When tetrakis(dimethylamido)hafnium adsorbed on a full inhibitor layer of methoxytrimethylsilane (bound by SiMe3(OMe) + H* → SiC3H9* + CH4O; 2.5 per nm²), less one molecule per cell, on amorphous HfO2 with 6.7 OH per nm² (1.19 nm² cell) is calculated with ωB97M-V//r2SCAN+rVV10 (remark: not checked against measurements; one patch of a glass that a learned potential made), the molecular adsorption energy (negative if bound) is -1.13 eV.
We ran B2GP-PLYP-D3(BJ)//ωB97X-D3(BJ) on the electron-induced dipolar dissociation of gaseous AlH(NH2)2 into AlH(NH2)⁺ and NH2⁻ (remark: not checked against measurements) and found that its thermochemical onset at 0 K is 10.74 eV.
We ran DFT-LDA on wurtzite AlN with Sc on 25% of the cation sites ((0001) film at 0% biaxial strain, one quasi-random Al36Sc12N48 cell, single domain) (remark: not checked against measurements) and found that its piezoelectric tensor component e33 is 2.50 C/m², its piezoelectric tensor component e31 is -0.79 C/m², its piezoelectric tensor component e15 is -0.29 C/m² and its piezoelectric stress constant e31,f of a clamped thin film is -2.27 C/m².
When a short-circuited Al(111)/wurtzite Al0.67Sc0.33N(0001)/Al(111) capacitor (8 cation planes thick, ordered alloy with zigzag chains of the rarer cation, fcc Al strained to fit the film, abrupt single-domain model, with 1/3 O added for each outermost cation at its top interface, polarized away from the top interface) is calculated with RPBE on r2SCAN+rVV10 geometries (remark: not checked against measurements; an electrode reconstructed; an electrode reconstructed in the reference capacitor; includes any change in the interface's reconstruction), the energy relative to the stoichiometric interface (O2 reference at 0 K, uncorrected) is -3.86 eV per O added.
When SiMe3(NEt2) adsorbed on TiN(111), with a full layer of O in the places of the next N (molecularly adsorbed at 1.08 per nm²) is calculated with rev-vdW-DF2 (remark: not checked against measurements; an idealized termination; a bond of the surface opens), the E_slab+ads − E_slab − E_ads,free is -1.07 eV.
We ran HSE06 on r2SCAN geometries on an extra Mo atom in silicon-rich hydrogenated amorphous silicon nitride (SiN:H) with 13% H (charge +2, Fermi level at mid-gap, mean over cells' lowest sites) (remark: not checked against measurements; the glass is a bond-switching model) and found that its solution energy relative to a free molybdenum atom is -1.81 eV.
We ran scalar-relativistic LDA on an isolated pair of neutral Ge and As atoms (lowest electronic state found, relative to the separate atoms) (remark: not checked against measurements) and found that its interaction energy ΔE_int at 0.25 Å is 10683.2 eV, its interaction energy ΔE_int at 0.3 Å is 6996.0 eV, its interaction energy ΔE_int at 0.35 Å is 4619.9 eV, its interaction energy ΔE_int at 0.4 Å is 3191.7 eV, its interaction energy ΔE_int at 0.45 Å is 2289.5 eV and its interaction energy ΔE_int at 0.5 Å is 1665.2 eV.
We ran r2SCAN + harmonic transition-state theory on an As dangling bond (backed by two Ga and one As) near the interface of Al2O3 on As-terminated GaAs(001) (1.6 Å into the GaAs from interface 2, the lower As-terminated (001) face of GaAs against Al2O3, total charge 0, reaction: As-H → bare As + H in a nearby bond) (remark: one path at one site in one model; a route with other bond changes is lower; the bonds that change differ from those named; only H's modes are counted; no tunnelling; not checked against measurements) and found that its forward H/D kinetic isotope effect at 125 °C is 2.4, its forward H/D kinetic isotope effect at 400 °C is 1.8, its reverse H/D kinetic isotope effect at 125 °C is 2.5 and its reverse H/D kinetic isotope effect at 400 °C is 1.8.
When gaseous Sc(SiMe3)Cl2⁺ (doublet, rearranged, cation of: dichloro(trimethylsilyl)scandium) is calculated with ωB97X-D3(BJ), the internuclear separation R(Sc–Si) is 2.695 Å and the minimum interatomic separation between Sc and Cl is 2.241 Å.
When P substituting for Ni at the coincidence interface of NiAl(110) with Si-terminated 3C-SiC(111) (one solute per 1.16 nm² of interface, lattice-matched at 10:14 surface cells with a 10.9° twist, mismatch strain of 1.4% and -0.6% taken up by SiC) is calculated with r2SCAN meta-GGA (remark: not checked against measurements; an idealized interface, with no sites tried inside the SiC), the E_seg^FS, substitutional solute from bulk NiAl to the NiAl fracture surface (negative = bound) is -2.02 eV.
When the aqueous protolytic equilibrium [Al(C3H3O4)(H2O)4]²⁺ ⇄ [Al(C3H2O4)(H2O)4]⁺ + H⁺ (ligand, in any protonation state: malonate) is calculated with PBE0-D3(BJ)/SMD//B3LYP-D4 with no outer waters and a literature proton hydration energy (remark: the same calculation in ωB97M-V/SMD missed its lab check; the method's mean absolute error on like measurements is 4.1 log units), the −log K_a at 25 °C is -4.2.
When atomic H adsorbed on Ru(0001) precovered with 1.9 dmbd per nm² (1.59 nm² cell, dmbd: 2,3-dimethylbutadiene) is calculated with rev-vdW-DF2 (remark: this method missed its lab check on clean surfaces; the clean surface's cell may differ in width), the change in E_ads with respect to the pristine surface (positive = less strongly bound) is -0.01 eV.
We ran r2SCAN+rVV10 on the reaction OH* + aniline → NHPh* + H2O on β-Si3N4(0001) with 6.0 OH/nm² and 6.0 NH/nm² (1.50 nm² periodic slab model) (remark: this method missed its lab check on barriers; the slab has a lower form) and found that its E_a from the adsorbed state is 2.60 eV and its apparent barrier (transition state vs. separated reactants) is 1.82 eV.
When a Ti atom (bonded to 3 O and 5 C) of gaseous trimethoxo(pentamethylcyclopentadienyl)titanium (Ti(C5Me5)(OMe)3) (isolated gas-phase molecule) is calculated with PBEsol ΔSCF on r2SCAN+rVV10 geometries (remark: its calibration, in a metal, may not carry over; less sure for a transition metal in a compound), the vacuum-referenced Ti 2p3/2 core-level binding energy calibrated against one experimental peak is 461.24 eV.
We ran HSE06 hybrid DFT on an arsenic substitutional next to a zinc substitutional (As_Si–Zn_Si) in Si (0 charge state, S = 1/2, symmetry close to Cs) and found that its total spin population on the As atoms is 0.00 electrons, its total spin population on the Si atoms is 0.87 electrons and its total spin population on the Zn atoms is 0.12 electrons.
When an O atom (bonded to 4 Zn; 3.47 Å from the defect) at an O vacancy (charge 0; the missing O was bonded to 4 Zn; nearest metals Zn at 1.7 Å, Zn at 1.9 Å, Zn at 1.9 Å, Zn at 3.0 Å and In at 3.4 Å) in amorphous In-Ga-Zn-O (In:Ga:Zn = 1:1:4) is calculated with r2SCAN meta-GGA (remark: such values missed their lab check; a learned potential made the glass; the sign means little, as η is near 1), the ¹⁷O quadrupolar coupling constant C_Q is -2.30 MHz and the quadrupolar asymmetry parameter η_Q is 0.98.